Calculated properties

r2SCAN+rVV10 run on cubic Hg3S2Cl2(100) covered by cubic KBr(100) finished: work of separation = 0.363 J/m², shortest distance across = 2.69 Å, interface dipole = -2.11 eV
r2SCAN+rVV10 run on Ti3Al2O in No. 213 finished: work of adhesion to Ag(001) by r2SCAN+rVV10 = 2.59 J/m²